r2SCAN gives Cu2PbGeS2Se2 (#5) (remark: doubtful) a harmonic mean of the directional hole effective masses of 0.698 mₑ.
PBEsol gives ordered Ba0.5Sr0.5AlF5 (#5) (remark: doubtful) a harmonic mean of the directional hole effective masses of 6.722 mₑ.
LDA gives ScSb3Se4Te2 (#8) a harmonic mean of the directional hole effective masses of 0.619 mₑ.
LDA gives BeGa2Te4 (I-4) a harmonic mean of the directional hole effective masses of 0.230 mₑ.
vdW-DF3-opt2 gives Na3LiS4 (Amm2) a harmonic mean of the directional hole effective masses of 2.348 mₑ.
BLYP gives MgZn5S4Se2 (P3m1) (at 3 GPa) a harmonic mean of the directional hole effective masses of 0.426 mₑ.
r2SCAN+rVV10 gives C2Cl6Zn (#14) (P = 2 GPa) (remark: doubtful) a harmonic mean of the directional hole effective masses of 1.747 mₑ.
HSE12s gives CH4N2Se (#113) (remark: doubtful) a harmonic mean of the directional hole effective masses of 2.256 mₑ.
PBEsol gives ordered CdSe0.2Te0.8 (#119) a harmonic mean of the directional hole effective masses of 0.140 mₑ.
HSE06 predicts that ecandrewsite (zinc metatitanate) (+3% equibiaxial strain in (0001), other strain components zero) (remark: doubtful) has a harmonic mean of the directional hole effective masses of 1.546 mₑ.
LDA predicts that ordered Cs2CaCl2I0.5Br1.5 (#38) (+1% strain along the [010] axis, no transverse cell relaxation) (remark: doubtful) has a harmonic mean of the directional hole effective masses of 1.681 mₑ.
HLE16 gives La2Ti2SiO9 (#12) (remark: doubtful) a harmonic mean of the directional hole effective masses of 3.104 mₑ.
MS0 predicts that K3Na2Br5 (I4/mmm) has a harmonic mean of the directional hole effective masses of 1.614 mₑ.
vdW-DF3-opt1 gives Bi2YS4Cl (#12) a harmonic mean of the directional hole effective masses of 0.724 mₑ.
OFR2 gives K2TeAt6 (I4/m) a harmonic mean of the directional hole effective masses of 0.671 mₑ.
mBJ predicts that Cd4Se3Te (Cm) (-1.2% biaxial strain in the (100) plane) has a harmonic mean of the directional hole effective masses of 0.437 mₑ.